First-principles data

## ZnCd$_{2}$MgO$_{4}$ (space group R3m)
CHGNet 0.3.0 (machine-learned potential) results
volume per atom: 14.7 Å^3/atom

## AlGa$_{4}$P$_{5}$ (space group Cm)
DFT (r2SCAN) results
theoretical smallest direct gap: 2.320 eV